intermetallic Ca5Ir2Zn5 (C2/m) was studied in r²SCAN, where its field gradient Vzz (Ir) equals 15.2 ×10²¹ V/m², its field gradient's asymmetry (Ir) equals 0.42, its quadrupole coupling size (Ir) equals 300 MHz and its highest NQR line (Ir) equals 154 MHz.
Within r²SCAN, intermetallic Pt2RhAl (Cmmm) is found to have a field gradient Vzz (Pt) of 11.3 ×10²¹ V/m² and a field gradient's asymmetry (Pt) of 0.84.
Within r²SCAN+rVV10, C11H8Cl3HgN3O (P-1) is found to have a field gradient Vzz (Hg) of -34.6 ×10²¹ V/m², a field gradient's asymmetry (Hg) of 0.36, a quadrupole coupling size (Hg) of 324 MHz, a highest NQR line (Hg) of 165 MHz and a field gradient's asymmetry (O) of 0.11.
Within r²SCAN+U+rVV10, rubidium copper mercury chloride (Rb2CuHgCl6) (I4/mmm) is found to have a field gradient Vzz (Hg) of -38.0 ×10²¹ V/m², a field gradient's asymmetry (Hg) of 0.00, a quadrupole coupling size (Hg) of 356 MHz and a highest NQR line (Hg) of 178 MHz.
Within r²SCAN, intermetallic Sr4Pt2Cu (R-3m) is found to have a field gradient Vzz (Pt) of -1.87 ×10²¹ V/m² and a field gradient's asymmetry (Pt) of 0.00.
intermetallic PtCu2Zn (I-4m2) was studied in r²SCAN, where its field gradient Vzz (Pt) equals 5.21 ×10²¹ V/m² and its field gradient's asymmetry (Pt) equals 0.00.
(O2)RhF6 (P-1) was studied in r²SCAN+rVV10, where its field gradient Vzz (Rh) equals 6.30 ×10²¹ V/m², its field gradient's asymmetry (Rh) equals 0.20, its field gradient Vzz (O) equals 10.3 ×10²¹ V/m², its field gradient's asymmetry (O) equals 0.88, its quadrupole coupling size (O) equals 6.38 MHz and its highest NQR line (O) equals 1.72 MHz.
intermetallic FePtAl (Cmcm) was studied in r²SCAN, where its field gradient Vzz (Pt) equals 16.9 ×10²¹ V/m² and its field gradient's asymmetry (Pt) equals 0.72.
Within r²SCAN+U, nickel gold fluoride (NiAuF5) (C2/c) is found to have a field gradient Vzz (Au) of -27.2 ×10²¹ V/m² and a field gradient's asymmetry (Au) of 0.44.
lanthanum iridium phosphide (LaIr2P) (P6_222) was studied in r²SCAN, where its field gradient Vzz (Ir) equals 30.0 ×10²¹ V/m² and its field gradient's asymmetry (Ir) equals 0.36.
Within r²SCAN, intermetallic Sc6Cu5Au (Cmmm) is found to have a field gradient Vzz (Au) of -1.32 ×10²¹ V/m², a field gradient's asymmetry (Au) of 0.41, a quadrupole coupling size (Au) of 17.5 MHz and a highest NQR line (Au) of 8.97 MHz.
Within r²SCAN, calcium platinum zinc silicide (CaPtZn2Si) (Imm2) is found to have a field gradient Vzz (Pt) of -4.94 ×10²¹ V/m² and a field gradient's asymmetry (Pt) of 0.96.
D019 WIr3 (P63/mmc) was studied in r²SCAN, where its field gradient Vzz (Ir) equals -4.76 ×10²¹ V/m², its field gradient's asymmetry (Ir) equals 0.28, its quadrupole coupling size (Ir) equals 93.9 MHz and its highest NQR line (Ir) equals 47.5 MHz.
strontium yttrium iridium oxide (SrYIrO6) (P-31c) was studied in r²SCAN, where its field gradient Vzz (Ir) equals 10.2 ×10²¹ V/m², its field gradient's asymmetry (Ir) equals 0.00, its quadrupole coupling size (Ir) equals 201 MHz and its highest NQR line (Ir) equals 100 MHz.
Within r²SCAN, intermetallic Co2PdPt (Cmmm) is found to have a field gradient Vzz (Pt) of -7.29 ×10²¹ V/m² and a field gradient's asymmetry (Pt) of 0.87.
intermetallic CaLaAu4Zn2 (P4/mmm) was studied in r²SCAN, where its field gradient Vzz (Au) equals 2.33 ×10²¹ V/m², its field gradient's asymmetry (Au) equals 0.32, its quadrupole coupling size (Au) equals 30.9 MHz and its highest NQR line (Au) equals 15.7 MHz.
thallium mercury zirconium chloride (Tl2HgZrCl6) (R3) was studied in r²SCAN+rVV10, where its field gradient Vzz (Hg) equals -1.23 ×10²¹ V/m², its field gradient's asymmetry (Hg) equals 0.00, its quadrupole coupling size (Hg) equals 11.5 MHz and its highest NQR line (Hg) equals 5.73 MHz.
Within r²SCAN+rVV10, CsAgHgSe2 (Cmme) is found to have a field gradient Vzz (Hg) of -6.12 ×10²¹ V/m², a field gradient's asymmetry (Hg) of 0.86, a quadrupole coupling size (Hg) of 57.3 MHz and a highest NQR line (Hg) of 32.0 MHz.
Within r²SCAN, Mg2Pt4Cu2B (I4/mmm) is found to have a field gradient Vzz (Cu) of -0.37 ×10²¹ V/m², a quadrupole coupling size (Cu) of 1.95 MHz and a highest NQR line (Cu) of 0.976 MHz.
intermetallic Ca3Pt2Ga4 (C2/m) was studied in r²SCAN, where its field gradient Vzz (Pt) equals -19.2 ×10²¹ V/m² and its field gradient's asymmetry (Pt) equals 0.64.
Within r²SCAN, Cs2NaAu3(CN)6 (P63/mmc) is found to have a field gradient Vzz (Au) of -90.5 ×10²¹ V/m², a field gradient's asymmetry (Au) of 0.09, a quadrupole coupling size (Au) of 1198 MHz and a highest NQR line (Au) of 600 MHz.
lanthanum zinc germanide (La5ZnGe2) (I4/mcm) was studied in r²SCAN, where its field gradient Vzz (Zn) equals 0.96 ×10²¹ V/m², its field gradient's asymmetry (Zn) equals 0.00, its quadrupole coupling size (Zn) equals 2.83 MHz, its highest NQR line (Zn) equals 0.848 MHz, its field gradient Vzz (Ge) equals 8.93 ×10²¹ V/m² and its field gradient's asymmetry (Ge) equals 0.32.
Within r²SCAN+rVV10, rubidium potassium mercury arsenide (RbKHg2As2) (P-3m1) is found to have a field gradient Vzz (Hg) of 49.2 ×10²¹ V/m², a field gradient's asymmetry (Hg) of 0.00, a quadrupole coupling size (Hg) of 460 MHz and a highest NQR line (Hg) of 230 MHz.
SrAg2Au (Cmcm) was studied in r²SCAN, where its field gradient Vzz (Au) equals 18.3 ×10²¹ V/m², its field gradient's asymmetry (Au) equals 0.15, its quadrupole coupling size (Au) equals 242 MHz and its highest NQR line (Au) equals 121 MHz.